First-principles data

Task: estimate the r2SCAN result for intermetallic Y2CoRh [Amm2, No. 38].
Answer: formation energy -0.43 eV/atom